Calculated properties

We ran B3PW91 on the point defect Hf(Ti) (5-fold site) in Ti3SiO8 [Cm] (on 1 of 9 sublattice sites) and found that its calculated widest gap in the density of states around EF is 4.731 eV and its calculated energy gap between occupied and unoccupied states is 4.731 eV.
We ran HSE12 on the neutral point defect V(S) (site 7 of 7) in TaW3S7Te [P3m1] (36-atom simulation cell) and found that its DOS within ~0.4 eV of EF is 0.054 states/eV per atom.
When Sc2FeSi2 [C2/m] is calculated with HISS, the DOS within ~0.2 eV of EF is 0.295 states/eV per atom.
When Zr2TiN(010) [Immm] (6.1-Å-thick slab) is calculated with HSE, the work function Φ is 3.2 eV.
We ran r²SCAN+D4 on MgCd2Hg2S5(100) [I-4m2] (8.3-Å-thick slab) and found that its E_surf is 0.5 J/m².
When the (11-20) surface of PdAuIn [R-3m] (6.6 Å film) is calculated with rev-vdW-DF2 (remark: doubtful: it includes the strain energy of another functional's geometry), the E_surf is 0.9 J/m².
We ran GGA-PBEsol on Zr3MoRu2Si3(010) [Amm2] (11.8-Å-thick slab) and found that its DOS within ~0.2 eV of EF is 0.641 states/eV per atom.
We ran r²SCAN+rVV10 on Sc3AsTe(010) [P21/m] (3.9-Å-thick slab) and found that its work function Φ is 3.4 eV.
We ran r²SCAN on Ag4Cu5 [C2/m] and found that its heat of formation is 0.1 eV atom⁻¹.
When the neutral point defect Al(Ga) (site 1 of 2) in InGa3Al4As8 [C2] (32-atom simulation cell) is calculated with GGA-PBEsol, the calculated widest gap in the density of states around EF is 0.805 eV and the calculated energy gap between occupied and unoccupied states is 0.805 eV.
When the point defect S(Cl) in CsClF2 [C2/m] (on 1 of 8 sublattice sites) is calculated with HSE, the energy of substitution is 0.7 eV.
We ran GGA-PBEsol on alpha-cristobalite beryllium difluoride(001) [P41212] (6.6-Å-thick slab) and found that its E_surf is 0.7 J/m².
We ran HSE on the neutral point defect Si(Co) in SrCoSi [P4/nmm] (pure-element reservoirs, 24-atom supercell) (remark: doubtful: it includes the strain energy of another functional's geometry) and found that its formation enthalpy is 0.9 eV.
We ran r²SCAN on Cu2HgSiS3Se(010) [Cm] (3.9-Å-thick slab) and found that its E_surf is 0.4 J/m².
We ran GGA-PBEsol on the neutral point defect Pd(Sc) in Sc2Pd8Te [P4/mmm] (pure-element reservoirs, 33-atom supercell) and found that its formation enthalpy is 3.7 eV.
When the point defect Si(P) in Ga4NPAs2 [Pmm2] (on 1 of 4 sublattice sites) is calculated with r²SCAN+SOC, the DOS within ~0.4 eV of EF is 0.148 states/eV per atom.
We ran r²SCAN+SOC on the point defect N(C) (site 3 of 5) in WTi2Si2C5 [R3m] (on 1 of 20 sublattice sites) and found that its DOS within ~0.4 eV of EF is 0.279 states/eV per atom.
We ran r²SCAN on NbVC(010) [C2/m] (9.0-Å-thick slab) and found that its DOS within ~0.2 eV of EF is 0.590 states/eV per atom.
We ran HSE on the neutral point defect Sr(i) in Sr4RuFeO8 [Cmmm] (28-atom simulation cell) and found that its net spin magnetic moment per cell is 14 Bohr magnetons and its largest on-site spin moment is 4.130 Bohr magnetons.
When the point defect F(O) (site 1 of 2) in Ba3MoO6 [R-3] (on 1 of 24 sublattice sites) is calculated with HISS, the calculated widest gap in the density of states around EF is 2.194 eV, the net spin magnetic moment per cell is 1 Bohr magnetons and the largest on-site spin moment is 0.541 Bohr magnetons.
We ran EV93 on a (110) film of Ru3PtGeSi3 (about 11 Å thick) and found that its work function Φ is 4.3 eV.
We ran MACE-MPA-0 (machine-learned potential) on HfMoN [P4/nmm] and found that its incompressibility is 300 GPa.
We ran GGA-PBEsol on CeTiGe [I4/mmm] and found that its volume per atom is 21 Å³/atom.
When the point defect Mn(Si) in β-moly disilicide (on 1 of 18 sublattice sites) is calculated with HSE (remark: doubtful: the moment doesn't fit the electron count, so bands are partly filled on this k-mesh), the calculated energy gap between occupied and unoccupied states is 0.000 eV, the net spin magnetic moment per cell is 3.75 Bohr magnetons and the largest on-site spin moment is 3.966 Bohr magnetons.